First-principles data

PBEsol on r²SCAN geometries gives the model's 3 Mo atoms bonded to eight Mo, one O and one Si in the electrode in a stack of amorphous SiO2 between Mo(110) electrodes with 1.8 more O per nm² (remark: atoms' shifts narrowly missed their lab check; one small model of the interface; the stack has a lower, rebuilt form) a mean Mo 3d binding energy minus its electrode-interior mean in the initial-state picture of 0.01 eV, a lowest Mo 3d binding energy shift without final-state screening, with zero at the mean line in the electrode interior of -0.02 eV and a maximum initial-state contribution to the Mo 3d binding-energy shift, measured from the mean line inside the electrode of 0.03 eV.